Calculations on B on Si's site next to S on Si's site in diamond cubic Si (space group Fd-3m) (charge 0, spin 1/2, about C3v symmetry) with PBEsol on HSE06 geometries (remark: probably depends on the cell's size) yield a total spin-up minus spin-down population of the B atoms of 0.17 electrons, a total spin-up minus spin-down population of the S atoms of 0.03 electrons and a total spin-up minus spin-down population of the Si atoms of 0.80 electrons.